When triclinic RaSrBiCmO$_{6}$ [P$\bar{1}$] is calculated with r2SCAN, the distance to the convex hull is 26 meV atom⁻¹, the cohesive energy is 5.15 eV per atom, the calculated density is 8.81 g/cm3, the total moment μ$_{tot}$ is 0.00 μB per formula unit and the energy of formation including the spin-orbit interaction is -2.466 eV per atom. When rhombohedral BaCd$_{2}$Na$_{2}$Sn$_{2}$ [R$\bar{3}$m] is calculated with r2SCAN, the magnitude of e²qQ/h at the Ba site is 3.87 MHz, the highest-frequency Ba NQR line is 1.93 MHz, the main component V$_{zz}$ of the EFG tensor at Cd is 18.1 ×10²¹ V/m², the Cd quadrupolar asymmetry parameter η$_{Q}$ is 0.00, the main component V$_{zz}$ of the EFG tensor at Sn is -6.26 ×10²¹ V/m² and the Sn quadrupolar asymmetry parameter η$_{Q}$ is 0.00. We ran r2SCAN on monoclinic CuF2 [P21/c] and found that its elastic tensor component C$_{11}$ is 110 GPa, its elastic tensor component C$_{12}$ is 66.7 GPa, its elastic tensor component C$_{13}$ is 74.0 GPa, its elastic tensor component C$_{22}$ is 108 GPa, its elastic tensor component C$_{23}$ is 81.6 GPa and its elastic tensor component C$_{33}$ is 127 GPa. We ran r2SCAN on orthorhombic PbZn5Pr2 [Cmcm] and found that its reflectance trough wavelength is 610 nm and its R$_{min}$ at the reflectivity dip is 49 %. We ran r2SCAN on cubic Ca$_{3}$Ni$_{6}$Si$_{2}$ [Im$\bar{3}$m] and found that its main component V$_{zz}$ of the EFG tensor at Ca is 4.26 ×10²¹ V/m², its Ca quadrupolar asymmetry parameter η$_{Q}$ is 0.00, its magnitude of e²qQ/h at the Ca site is 4.20 MHz, its highest-frequency Ca NQR line is 0.901 MHz, its main component V$_{zz}$ of the EFG tensor at Ni is -3.07 ×10²¹ V/m² and its Ni quadrupolar asymmetry parameter η$_{Q}$ is 0.37. When monoclinic Ca$_{2}$Ir$_{2}$Pa [C2/c] is calculated with r2SCAN, the Ca-3d N(E$_{F}$) per eV per Ca atom is 0.26, the Pa-6d N(E$_{F}$) per eV per Pa atom is 0.52, the Pa-5f N(E$_{F}$) per eV per Pa atom is 0.47 and the Ir-5d N(E$_{F}$) per eV per Ir atom is 0.092. We ran r2SCAN on orthorhombic Ga$_{3}$Ge$_{2}$Mg$_{8}$ [Cmmm] and found that its bulk modulus B$_{0}$ is 51 GPa. We ran r²SCAN+rVV10 on tetragonal C$_{8}$H$_{9}$BCuF$_{6}$N$_{4}$ [P4/nbm] and found that its main component V$_{zz}$ of the EFG tensor at Cu is -15.7 ×10²¹ V/m², its Cu quadrupolar asymmetry parameter η$_{Q}$ is 0.00, its magnitude of e²qQ/h at the Cu site is 83.6 MHz, its highest-frequency Cu NQR line is 41.8 MHz, its main component V$_{zz}$ of the EFG tensor at B is 0.022 ×10²¹ V/m² and its B quadrupolar asymmetry parameter η$_{Q}$ is 0.00. We ran r2SCAN on GeO2 [Cc] and found that its rate of change of the band gap with pressure is 30.3 meV/GPa, its calculated change in band gap per unit volumetric strain is -0.75 eV, its calculated slope of the minimum direct gap vs. ln(V/V$_{0}$) is -0.99 eV and its hydrostatic bulk modulus is 24.7 GPa. Experimentally, GeO2 (amorphous) has a bulk modulus of 24 GPa (adiabatic). When tetragonal Pt$_{5}$SbY [P4/mmm] is calculated with r2SCAN, the mean atoms-in-molecules (AIM) charge on Y is 1.82 e, the mean atoms-in-molecules (AIM) charge on Pt is -0.55 e and the mean atoms-in-molecules (AIM) charge on Sb is 0.93 e. When monoclinic CaLa$_{3}$Te$_{6}$Y$_{2}$ [C2/m] is calculated with r²SCAN+rVV10, the formation energy from the elements is -1.75 eV per atom. When monoclinic BrH$_{2}$O$_{2}$Pu [P2$_{1}$/m] is calculated with r2SCAN, the magnetic moment per atom is 0.00 Bohr magnetons per atom. We ran r²SCAN+rVV10 on trigonal Br$_{6}$CaCsEr [P312] and found that its m* of holes parallel to the (001) plane is 4.3 m_e and its hole effective mass along the c axis is 11 m_e. When monoclinic As$_{4}$HfNi$_{3}$PdZr$_{2}$ [Pm] is calculated with r2SCAN, the main component V$_{zz}$ of the EFG tensor at Hf is -8.01 ×10²¹ V/m², the Hf quadrupolar asymmetry parameter η$_{Q}$ is 0.15, the magnitude of e²qQ/h at the Hf site is 652 MHz and the highest-frequency Hf NQR line is 139 MHz. We ran r2SCAN on Ti4Ir5Zn [P4/mmm] and found that its main component V$_{zz}$ of the EFG tensor at Zn is -0.60 ×10²¹ V/m², its Zn quadrupolar asymmetry parameter η$_{Q}$ is 0.00, its magnitude of e²qQ/h at the Zn site is 1.76 MHz and its highest-frequency Zn NQR line is 0.527 MHz. When RbMg4Bi2Sb [P4/mmm] is calculated with r²SCAN+rVV10, the occupation n_5s per Sb atom is 1.8, the occupied Sb 5s band center relative to the valence band maximum is -9.56 eV, the occupation n_5p per Sb atom is 5.0 and the occupied Sb 5p band center relative to the valence band maximum is -2.77 eV.